Simulation summary

amorphous In-Zn mixed oxide with a molar In-to-Zn ratio of 1:3, Zn atom (bonded to 4 O; 2.91 Å from the defect) at an O vacancy holding two H (charge +2; as one H on metal and a hydroxyl; the missing O was bonded to 3 In and 1 Zn; nearest metals Zn at 1.7 Å, In at 2.0 Å, In at 2.6 Å, In at 3.0 Å and In at 3.6 Å)
functional: LAK on r2SCAN geometries
remark: such values missed their lab check; a learned potential made the glass
⁶⁷Zn quadrupole coupling C_Q (eQV_zz/h): -12.5 MHz

rutile (TiO2), O monovacancy, charge 0, spin 1, about C1 symmetry, nucleus: O with 3 Ti at 1.87 to 2.00 Å, 9.32 Å from the atom with the most spin
functional: DD-PBE0 on HSE06 geometries
remark: the sign means little, as η is near 1
C_Q(¹⁷O): -1.23 MHz

the gas-phase oxidative addition NiCl2 + HBr → NiHBrCl2
functional: PW6B95-D3(BJ) on a saddle from the learned potential OrbMol-v2
remark: not checked against measurements; DFT didn't confirm this saddle
triplet transition-state electronic energy versus separated reactants: 219.0 kJ mol⁻¹

antipolar orthorhombic (Pbca) ZrO2, clamped to the polar phase's (101) plane at 0% biaxial strain, in its own lowest orientation
functional: HSE06 on r2SCAN+rVV10 geometries
remark: not checked against measurements
highest occupied level relative to that of the polar Pca2_1 film, aligned at the anions: -0.11 eV
anion-aligned conduction band edge, with the polar Pca21 film's conduction band edge as zero: -0.18 eV